AlGaZnZr (Pmmm)
functional: DFT-r2SCAN
mass per unit volume: 6.35 g/cm³
energy above the convex hull of competing phases: -1 meV atom⁻¹
E_coh: 3.92 eV per atom
electronic density of states at the Fermi level N(EF): 0.22 per eV per atom

OsSeS (Pmn21)
functional: DFT-r2SCAN
mass per unit volume: 9.79 g/cm³
energy above the convex hull of competing phases: 40 meV atom⁻¹
E_coh: 4.88 eV per atom

Li2Si4O9 (P42)
functional: r²SCAN+rVV10
mass per unit volume: 2.42 g/cm³
E_coh: 6.10 eV per atom

Al2BeCaB (I4mm)
functional: DFT-r2SCAN
mass per unit volume: 2.57 g/cm³
electronic density of states at the Fermi level N(EF): 0.17 per eV per atom

Ba2GeSb4S10 (P42/mbc)
functional: r²SCAN+rVV10
mass per unit volume: 4.35 g/cm³
energy above the convex hull of competing phases: -5 meV atom⁻¹
E_coh: 3.88 eV per atom
experiment: Ba2GeSb4S10 (tetragonal): density = 4.395 g/cm³ (calculated from X-ray cell)

FeMn2SbO6 (R3)
functional: r²SCAN+U
mass per unit volume: 5.58 g/cm³
energy above the convex hull of competing phases: -22 meV atom⁻¹
experiment: FeMn2SbO6 (ilmenite type, R-3): density = 5.63 g/cm³

SnBrF (Pnma)
functional: r²SCAN+rVV10
mass per unit volume: 4.97 g/cm³
energy above the convex hull of competing phases: -2 meV atom⁻¹
E_coh: 3.60 eV per atom

In2La (P6/mmm)
functional: DFT-r2SCAN
mass per unit volume: 7.21 g/cm³
energy above the convex hull of competing phases: 16 meV atom⁻¹
E_coh: 3.56 eV per atom
electronic density of states at the Fermi level N(EF): 0.54 per eV per atom

beryllium diphosphate (C2)
functional: r²SCAN+rVV10
mass per unit volume: 2.49 g/cm³
E_coh: 5.82 eV per atom

TaTiZr2P2 (P-4m2)
functional: DFT-r2SCAN
mass per unit volume: 7.80 g/cm³
E_coh: 6.29 eV per atom
electronic density of states at the Fermi level N(EF): 0.495 per eV per atom

germanium(II) chloride (P-3m1)
functional: r²SCAN+rVV10
mass per unit volume: 3.13 g/cm³
E_coh: 3.10 eV per atom

cristobalite-type BAsO4 (I-4)
functional: DFT-r2SCAN
mass per unit volume: 3.63 g/cm³
energy above the convex hull of competing phases: -60 meV atom⁻¹
E_coh: 5.23 eV per atom
experiment: density = 3.64 g/cm³

AuPdTa (Pnma)
functional: DFT-r2SCAN
mass per unit volume: 16.50 g/cm³
energy above the convex hull of competing phases: -13 meV atom⁻¹
E_coh: 5.48 eV per atom
electronic density of states at the Fermi level N(EF): 0.45 per eV per atom

ZnYSbTe (P3m1)
functional: r²SCAN+rVV10
mass per unit volume: 5.77 g/cm³
E_coh: 3.76 eV per atom

As2Te2IBr (P3m1)
functional: r²SCAN+rVV10
mass per unit volume: 5.59 g/cm³
energy above the convex hull of competing phases: 4 meV atom⁻¹
E_coh: 2.53 eV per atom

KRbCs3I5 (P4mm)
functional: r²SCAN+rVV10
mass per unit volume: 4.37 g/cm³
energy above the convex hull of competing phases: 15 meV atom⁻¹
E_coh: 2.88 eV per atom